Calculated properties

We ran PET-OMAD-S (machine-learned potential) on SiGe3 in R3m and found that its atomic volume is 22.0 Å^3/atom.
When hexagonal ordered W0.5Mo0.5Se2 in P-6m2, #187 is calculated with rev-vdW-DF2, the atomic volume is 20.6 Å^3/atom.
When orthorhombic O4 Ta1 Ti1 in Cmmm, #65 is calculated with WC, the atomic volume is 11.1 Å^3/atom.
We ran MS2 on tetragonal Ge2 Ru2 Th1 in I4/mmm, #139 and found that its atomic volume is 17.9 Å^3/atom.